Crystal & Symmetry & System & Theory & D(E) averaged from about 0.2 eV below to about 0.2 eV above E$_{F}$ [states/eV per atom] \\
\hline
strontium bismuth niobium oxide Sr$_{2}$BiNbO$_{6}$ & P4/mmm & - & PBEsol & 0.135 \\
ZrWSe$_{2}$Te$_{2}$ & P2/m & - & PBE & 0.622 \\
intermetallic NiCdBi$_{8}$ & C222 & - & PBEsol & 0.549 \\
SbB$_{2}$P$_{3}$ & P3m1 & using the GaB$_{2}$P$_{3}$ cell parameters & PBEsol & 0.340 \\